a thermal average over PBEsol's bands (fitted to HSE06's) gives CaMg2Sb2 (P-3m1) an electrons' conductivity mass on HSE06's bands of 0.305 mₑ.

a thermal average over PBEsol's bands (fitted to HSE06's) predicts that RbAgCl4 (C2/c) has an electrons' conductivity mass on HSE06's bands of 7.034 mₑ.

a thermal average over PBEsol's bands (fitted to HSE06's) gives AgMg$_2$AlTe$_4$ (I$\bar{4}$2m, No. 121) (carriers: electrons) an electrons' conductivity mass on HSE06's bands of 0.182 mₑ.

a thermal average over PBEsol's bands (fitted to HSE06's) predicts that Al$_5$C$_3$N (P6$_3$/mmc, No. 194) has an electrons' conductivity mass on HSE06's bands of 0.362 mₑ.

a thermal average over PBEsol's bands (fitted to HSE06's) predicts that beta-InSe (P63/mmc) has an electrons' conductivity mass on HSE06's bands of 0.129 mₑ.